Calculated properties

rev-vdW-DF2 run on bare Co(0001), ordered monolayer of the phosphonic acid C10H6F17O3P (R-PO(OH)2 → RPO3* + H2, R = 1H,1H,2H,2H-perfluorodecyl), 2.72 molecules per nm², 1 per cell (remark: not checked against measurements; uncertain by about 0.2 μB) finished: spin moment of the ferromagnetic slab after coating minus that before = 0.1 μB per molecule
rev-vdW-DF2 run on bare (111)-oriented nickel surface, ordered monolayer of the thiol C11H24OS (R-SH → RS* + ½ H2, R = 11-hydroxyundecyl), Γ = 3.85 molecules nm⁻², 1/cell (remark: not checked against measurements; uncertain by about 0.2 μB) finished: spin moment of the ferromagnetic slab after coating minus that before = -0.3 μB per molecule